Computed values

r2SCAN run on Co2ZnSi (space group Cmmm) finished: Debye temperature derived from elastic moduli = 501.3 K
PBEsol run on La3GaO (space group C2/m) finished: Debye temperature derived from elastic moduli = 189.5 K
PET-OMat-S (machine-learned potential) run on PtCoMn4 (space group P21/m) finished: Debye temperature derived from elastic moduli = 371.2 K
PBEsol run on Ca2Mg3Au2Ga (space group Cm) finished: Debye temperature derived from elastic moduli = 227.9 K
PBEsol run on V2TaNb2C5 (space group C2/m) finished: Debye temperature derived from elastic moduli = 752.0 K
PBEsol run on Cs2SnCl4I2 (space group I4/mmm) finished: Debye temperature derived from elastic moduli = 115.7 K
PBEsol run on TaIr2 (space group Cmmm) finished: Debye temperature derived from elastic moduli = 374.6 K
PET-OMAD-S (machine-learned potential) run on Ca4Ag2BiSbS8 (space group C2/m) finished: Debye temperature derived from elastic moduli = 304.3 K
PET-OMat-S (machine-learned potential) run on CuAgAl2Te4 (space group I-4) finished: Debye temperature derived from elastic moduli = 204.7 K
PBEsol run on VW4Si10 (space group Fmmm) finished: Debye temperature derived from elastic moduli = 614.4 K
r2SCAN run on AcLaTl2Te4 (space group P2/m) finished: Debye temperature derived from elastic moduli = 151.7 K
SevenNet-0 (machine-learned potential) run on Zn3BiI3 (space group Pm) finished: Debye temperature derived from elastic moduli = 112.5 K